Computed values

Q: What does r2SCAN+rVV10 give for the reaction Zr-O-H* + Zr(NMe2)4 → Zr-O-Zr(NMe2)3* + HNMe2 (next cycle's ligand exchange; following O-H* + ZrCl4 → O-ZrCl3* + HCl and then O-ZrCl3* + H2O → O-ZrCl2(OH)* + HCl and then O-ZrCl2(OH)* + H2O → O-ZrCl(OH)2* + HCl and then O-ZrCl(OH)2* + H2O → O-Zr(OH)3* + HCl; the grafted Zr is bonded to one O and one OH of the surface) on α-cristobalite SiO<sub>2</sub>(101) with a single-silanol density of 4.9 nm⁻² (simulation box cross-sectional area: 1.63 nm2)?
A: The highest occupied level of the slab (after the step, with any gaseous product gone, relative to vacuum) is -4.92 eV, the lowest unoccupied level of the slab (after the step, with any gaseous product gone, relative to vacuum) is -1.51 eV and the change in the cell's outward dipole (after the step, with any gaseous product gone, from the surface before the step) is 0.06 e Å.